Calculated properties

HSE gives the tetragonal YCuOTe (1 0 1) surface [P4/nmm, #129] (outermost layer Te, subsurface CuO, from the bulk band edges) an ionization energy of 5.22 eV.